DFT results

Formula, Symmetry, Case, lab value, Functional, Remark, Result
Zn₂Ag₃F₇, #139, -, -, LMBJ, -, calculated minimum direct band gap 4.343 eV
Y₆As₂SbBi₃, #12, uniaxially strained by -4.5% along [100], -, SCAN, -, electronic density of states near the Fermi level (within about 0.4 eV) 0.145 states/eV per atom
Cs3Na6SbAs2O12, I222, -, -, r2SCANh, -, calculated band gap E_g 4.36 eV
Cd₂Pb₃S₃Te₂, #160, -, -, DFT-r2SCAN, -, cell volume per atom 27.0 Å³ per atom
FeRuNaP₂, #22, "ordered, space group F222", -, DFT-PBEsol, doubtful: it relaxed to a cell whose proportions differ from the given one's by over 8%, heat of formation -0.58 eV per atom
half-Heusler BiNiY, -, under biaxial strain of -1% in the (001) plane, -, PET-OMat-S+D3(BJ) (machine-learned potential), without LO-TO splitting, highest phonon wavenumber at q = 0 (without LO–TO splitting) 194 cm-1
Y4SiGeTe2, Cmmm, -, -, DFT-r2SCAN, -, cell volume per atom 27.3 Å³ per atom
Na4ZnAs2, R-3m, -, -, PET-MAD-S 1.6+D3(BJ) (machine-learned potential), -, elastic modulus C44 2.33 GPa; Hill-averaged Poisson ratio 0.341
CoLiF₄, #65, -, -, DFT-PBEsol, not the ground state, net magnetization 0.00 μB per atom
Ni₃Cr, #47, -, -, TASK, -, electronic density of states near the Fermi level (within about 0.2 eV) 1.287 states/eV per atom; mean magnitude of the group velocity on the Fermi surface 1.903 10⁵ m/s; electron spin polarization in an energy window around E_F 12.42 %; largest atomic spin magnetic moment 2.770 μ_B
3R-indium monoselenide, -, under biaxial strain of +1.2% in the (10-10) plane, "unstrained InSe (γ, R3m): band gap = 1.25 eV (single crystal, 298 K, PL peak energy, exfoliated multilayer flake about 20 nm thick, photoluminescence)", GW (G₀W₀@r2SCAN), -, calculated band gap E_g 1.44 eV
HgNaPS₄, #82, -, -, r2SCAN+rVV10, -, heat of formation -0.59 eV per atom
Hg₃PbTe₄, #8, -, -, DFT-r2SCAN, doubtful: a label or description may not fit the structure that was computed, heat of formation -0.17 eV per atom
InCd₂SbO₆, #146, -, -, r2SCAN+D3(BJ), doubtful: it includes the strain energy of another functional's geometry, heat of formation -1.64 eV per atom
Sc4BiSe3, Pmmm, -, -, DFT-HSE06, -, cell volume per atom 21.8 Å³ per atom
HNiS2, Pmn21, -, -, r2SCAN+D3(BJ), -, mass per unit volume 3.612 g/cm³; mean nearest-neighbor separation 1.786 angstrom; a-axis length 3.285 angstrom; b-axis length 7.167 angstrom; unit-cell edge length c 4.836 angstrom; avg. NN distance at the Ni site (6 neighbors) 2.298 angstrom
VSi4C5, R3m, -, -, DFT-PBEsol, -, cell volume per atom 10.5 Å³ per atom
Cs2TeO2F4, I4/mmm, at 2 GPa, -, DFT-HSE06, -, calculated band gap E_g 5.34 eV
Ru₆Ti₅, #71, under biaxial strain of +2% in the (100) plane, -, WC, -, electronic density of states near the Fermi level (within about 0.4 eV) 0.732 states/eV per atom
YFeGa, P4/nmm, -, -, DFT (LDA), -, electronic density of states near the Fermi level (within about 0.2 eV) 0.822 states/eV per atom
Cd₂AgV, #123, -, -, DFT (LDA), -, heat of formation 0.24 eV per atom
UAgGa, P63/mmc, -, -, SevenNet-0 (machine-learned potential), -, G_H 27.26 GPa; E_VRH 72.00 GPa; elastic modulus C11 124.2 GPa; elastic modulus C12 75.84 GPa; elastic modulus C13 36.27 GPa; elastic modulus C33 84.30 GPa
TaZrSi, #189, -, -, SevenNet-l3i5 (machine-learned potential), -, cell volume per atom 18.1 Å³ per atom
Ga₂AlTi₆N₃, #12, constrained to the Zr₆AlGa₂N₃ lattice, -, GAM, -, electronic density of states near the Fermi level (within about 0.4 eV) 0.694 states/eV per atom
Al₃MgSr₂, #8, -, -, MACE-MPA-0 (machine-learned potential), without LO-TO splitting, highest phonon wavenumber at q = 0 (without LO–TO splitting) 251 cm-1
Ti2Ru7, Fmmm, +1.5% uniaxial strain along [001], -, CHGNet 0.3.0 (machine-learned potential), -, E_strain 1.595 meV atom⁻¹; longitudinal stress in uniaxial tension (+) or compression (−) 2.292 GPa
InNi₈Ca₃, #160, -, -, PET-OMat-S (machine-learned potential), -, heat of formation -0.19 eV per atom
SnZn₂SiSb₄, #82, -, -, DFT-r2SCAN, -, mass per unit volume 5.376 g/cm³; mean nearest-neighbor separation 2.645 angstrom; a-axis length 6.190 angstrom; unit-cell edge length c 12.33 angstrom; avg. NN distance at the Sb site (4 neighbors) 2.679 angstrom
Be₃Mg₂SSe₄, #160, -, -, PET-OMat-S (machine-learned potential), -, cell volume per atom 20.3 Å³ per atom
Zr₂SiC, #194, -, -, rVV10, doubtful: it includes the strain energy of another functional's geometry, heat of formation -0.74 eV per atom
PtZrHfS₆, #8, -, -, rVV10, -, min. optical phonon freq. at Γ (imag. as negative) 50.32 cm-1
W4RuRhAl6, P-3m1, -, -, DFT (LDA), -, electronic density of states near the Fermi level (within about 0.4 eV) 0.470 states/eV per atom